DFT results

With HISS + one-dimensional multiphonon theory with HSE06 coupling, we obtain for a defect pair of Pt on a lattice site and C on a lattice site in Si (net spin 0 μB at charge 0 and 1 μB at charge -1) (remark: from an extrapolated curve; such values missed their lab check badly, and real capture can be far faster) a direct multiphonon capture cross-section at 300 K (electron capture at charge 0) of 2.3e-16 cm².
Calculations on perovskite SrZrO3 with 1 Na for Sr and 1 F for O in 8 formula units (lowest arrangement found, stress-free, space group Pm, pseudocubic axes a ≤ b ≤ c, single domain at 0 K and fixed strain) with DFT (PBEsol) (remark: the same calculation in r2SCAN+rVV10 missed its lab check; the cell is polar, so this may be a frozen ferroelectric's response; its force constants are noisier than usual) yield a lowest principal static permittivity of 31.9, a middle principal static permittivity of 35.7 and a highest principal static permittivity of 38.7.
Calculations on an O atom (of a hydroxyl; neighbours Ga at 1.94 Å (which has 4 O), In at 2.13 Å (6 O); H at 0.984 Å; 0.98 Å from the defect) at interstitial H (charge -1; as a hydroxyl; nearest metals Ga at 2.5 Å, In at 2.6 Å, Ga at 2.8 Å, In at 2.9 Å and Ga at 2.9 Å) in amorphous In-Ga oxide (In:Ga = 1:2) with HSE06 on r2SCAN geometries (remark: such values missed their lab check; a learned potential made the glass; metals trap two of the electrons, and in HSE06 such forms are almost never as stable as charge +1; includes a lasting rearrangement of the glass) yield a quadrupole coupling C_Q of ¹⁷O of 7.10 MHz and a field-gradient asymmetry η of 0.52.
With transition-state theory on ωB97M-V//r2SCAN+rVV10, we obtain for the reaction AsH3(g) + CH3* → AsH2* + CH4(g) (exchange with a surface group; the molecule's H atom bonds to the surface group's C atom, and the rest of the molecule stays on the surface) at a surface In atom on otherwise clean InAs(110) surface (a neighbouring As bears H, 1.57 nm² cell) (remark: not checked against measurements) a log10 of the rate of crossing the barrier in s⁻¹ (from the gas at 1 Torr, per free site, 400 °C) of -1.9, a log10 of the rate of crossing the barrier in s⁻¹ (from the gas at 1 Torr, per free site, 550 °C) of -1.2, a log10 of the rate of crossing the barrier in s⁻¹ (from the gas at 1 Torr, per free site, 700 °C) of -0.7, a log10 of the rate constant of crossing the barrier in s⁻¹ (from the adsorbed state, 400 °C) of 3.3, a log10 of the rate constant of crossing the barrier in s⁻¹ (from the adsorbed state, 550 °C) of 4.8 and a log10 of the rate constant of crossing the barrier in s⁻¹ (from the adsorbed state, 700 °C) of 5.8.